Simulation summary

- gaseous CH3N(CH3)Si(GeH3)(N(CH3)2)N(CH3)CH3: ωB97X-D3(BJ) permanent electric dipole moment (μ) 1.85 D